Q: What does LDA give for LiTiPtAl in F-43m?
A: The formation energy from the elements is -0.90 eV/atom.

Q: What does PBEsol give for SrGaInS4 in P4/nbm?
A: The formation energy from the elements is -1.09 eV/atom.

Task: estimate the r²SCAN result for TiMo2Cr in P4/mmm.
Answer: formation energy from the elements 0.05 eV/atom

Q: What does MACE-MPA-0 (machine-learned potential) give for cubic LaYInAl in F-43m, no. 216?
A: The formation energy from the elements is -0.44 eV/atom.

Q: What does HSE06 give for orthorhombic BaZnInGa2 in Imm2, no. 44 (remark: doubtful: it includes the strain energy of another functional's geometry)?
A: The formation energy from the elements is -0.42 eV/atom.

Task: estimate the r²SCAN result for K2CaI3Br in Cm.
Answer: formation energy from the elements -1.98 eV/atom

Task: estimate the RPA@r2SCAN result for trigonal TiWTaC3 in P3m1, no. 156.
Answer: formation energy from the elements -0.54 eV/atom

Q: What does HSE06 give for GaAu2Sb in R-3m (remark: doubtful: it includes the strain energy of another functional's geometry)?
A: The formation energy from the elements is -0.03 eV/atom.

Q: What does HSE06 give for tetragonal Sc3TiAu4 in P4/mmm, no. 123 (remark: doubtful: it includes the strain energy of another functional's geometry)?
A: The formation energy from the elements is -0.73 eV/atom.

Task: estimate the r2SCAN-L result for Cd2AsBr in I-42d.
Answer: formation energy from the elements -0.51 eV/atom

Q: What does r²SCAN give for trigonal AgAlS2 in P3m1, no. 156?
A: The formation energy from the elements is -0.85 eV/atom.

Q: What does MS-B86bl give for monoclinic Bi3ScS3Te3 in Pm, no. 6 (remark: doubtful: it includes the strain energy of another functional's geometry)?
A: The formation energy from the elements is -0.58 eV/atom.

Q: What does r²SCAN give for tetragonal MgAg2SiSe4 in I-4, no. 82?
A: The formation energy from the elements is -0.62 eV/atom.

Q: What does r2SCAN+SOC give for tetragonal Nb5Mo3 in P4/mmm, no. 123?
A: The formation energy from the elements is -0.11 eV/atom.

Task: estimate the HSE06 result for tetragonal ordered Ba0.75Sr0.25 in P4/mmm, no. 123 (remark: doubtful: it includes the strain energy of another functional's geometry).
Answer: formation energy from the elements 0.01 eV/atom

Task: estimate the PET-OMat-S (machine-learned potential) result for orthorhombic Fe3CoNi2Ge2 in Fmmm, no. 69.
Answer: formation energy from the elements -0.13 eV/atom

Q: What does PET-MAD-S 1.6 (machine-learned potential) give for HfSi in Cmcm?
A: The formation energy from the elements is -0.86 eV/atom.
In experiments on HfSi (Pnma), the formation enthalpy is -0.737 eV/atom (298 K, listed as formation energy).

Task: estimate the vdW-DF3-opt2 result for trigonal TiMoTaSe6 in P3m1, no. 156.
Answer: formation energy from the elements -0.82 eV/atom

Q: What does RPA@r2SCAN give for cubic ScNiCuAl in F-43m, no. 216?
A: The formation energy from the elements is -0.50 eV/atom.

Q: What does rVV10 give for monoclinic ordered Zr0.5Ti0.5Br4 in P2, no. 3?
A: The formation energy from the elements is -1.59 eV/atom.

Q: What does PET-MAD-S 1.6 (machine-learned potential) give for CdInGaTe2S2 in P1?
A: The formation energy from the elements is -0.65 eV/atom.

Q: What does r²SCAN give for WMoN2 in Amm2?
A: The formation energy from the elements is -0.30 eV/atom.

Task: estimate the MS-PBEl result for La3AsS2 in Immm.
Answer: formation energy from the elements -2.02 eV/atom

Task: estimate the RPA@r2SCAN result for NaYOsH6 in F-43m.
Answer: formation energy from the elements -0.51 eV/atom